Calculations on Os on Hf's site in monoclinic HfO2 (space group P21/c) (charge -3, spin 1/2, about C1 symmetry, nucleus: Hf with 7 O at 2.05 to 2.21 Å, 3.52 Å from the atom with the most spin, mean of 2 alike) with hybrid DFT (HSE06) (remark: hardly checked against measurements for such a metal; this charge is never the stable one; the isotropic part lacks core polarization) yield a Hf-177 isotropic HFCC of 9.14 MHz and a ¹⁷⁷Hf anisotropic hyperfine parameter b (A∥ = a + 2b) of 0.60 MHz.